First-principles data

rutile-type ruthenium dioxide by LDA => frequency of the lowest Γ-point optical mode (negative values denote imaginary frequencies) 177.7 cm⁻¹
MnAl5 (P-62m), under biaxial strain of +1% in the (0001) plane by vdW-DF3-opt1 => mean atomic volume 14.4 Å³ per atom
Al6PAs5 (P-4m2) by r2SCAN => conduction-band effective mass 0.31 m_0
Mg6S2Te3Se (P1) by optB86b-vdW (remark: doubtful) => hole effective mass (harmonic mean over directions) 0.692 m_0
V5Ru (Cmmm), under biaxial strain of -1.5% in the (100) plane by HSE06 => calculated bandgap energy 0.00 eV
Sn3CdSSe3 (R3m) by SevenNet-l3i5 (machine-learned potential) => B_0 28 GPa
Rh3Zn2Sb (P-3m1) by HSE06 => mean atomic volume 14.4 Å³ per atom
NaSr2InI4Br2 (P1) by GAM => direction-averaged optical dielectric constant 3.556, long-wavelength refractive index n_∞ averaged over polarisation directions 1.886
OsRuFe2P8 (C2/m) by HSE06 => calculated bandgap energy 1.25 eV
HfCuGa (P-6m2) by r2SCAN+SOC => formation energy from the elements -0.45 eV atom⁻¹
Na2SrI4 (C2/m) by PBEsol => mean atomic volume 39.2 Å³ per atom
Mg4LaGa3 (P4/mmm) by HSE06 => calculated bandgap energy 0.00 eV
Al2CS (I-42d) by GW (G0W0 from HSE06) => calculated E_g^dir 2.822 eV
ZrReSi (P-62m) by r2SCAN => calculated bandgap energy 0.00 eV
Au2CdSiS3Te (Cm) by HSE06 => mean atomic volume 24.5 Å³ per atom
Ti3Ge2Si4 (C222) by SevenNet-l3i5 (machine-learned potential) => mean atomic volume 14.8 Å³ per atom
ordered CdSe0.5Te0.5 (R3m) by HSE06 (remark: doubtful: it includes the strain energy of another functional's geometry) => formation energy from the elements -0.65 eV atom⁻¹
SrAg4Sb2 (R-3m), under uniaxial strain of +2% in the [11-20] direction by PBEsol => frequency of the lowest Γ-point optical mode (negative values denote imaginary frequencies) 41.09 cm⁻¹
Ba2LaZrO6 (C2/m), under an applied pressure of 8 GPa by r2SCAN => density of electronic states g(E) within roughly 0.2 eV on either side of the Fermi level 0.832 states/eV per atom
Ta2GaC (R-3m) by PBEsol => density of electronic states g(E) within roughly 0.2 eV on either side of the Fermi level 0.455 states/eV per atom, mean carrier speed at the Fermi energy 5.039 10⁵ m/s, shear modulus (VRH average) 74.71 GPa, VRH Young's modulus 199.0 GPa, direction-averaged Drude plasma frequency 5.209 eV, basal-plane Drude plasma energy ħω_p 5.300 eV
Rb2Cd2SSe2 (C2/m) by RS-DDH => calculated bandgap energy 2.81 eV
Cu2Al7 (P-31m), on the lattice of Ag2Al7 by PBEsol (remark: doubtful) => ρ(300 K) 8.9 μΩ·cm
ordered Mg0.8Zn0.2O (R3m) by SevenNet-l3i5 (machine-learned potential) => shear modulus (VRH average) 44.76 GPa, VRH Young's modulus 119.2 GPa, C11 198.6 GPa, C12 86.86 GPa, C13 68.82 GPa, C33 214.0 GPa
Ti2AlN (P63/mmc), under uniaxial strain of -1% in the [1-100] direction by r2SCAN => frequency of the lowest Γ-point optical mode (negative values denote imaginary frequencies) 108.4 cm⁻¹